1. Ge2HfSiN4O2 (#1): PBE (remark: doubtful: the cell and its end members may not have kept one structure) formation energy referenced to the Cm phases of GeSiN2O and GeHfN2O 25.17 meV/atom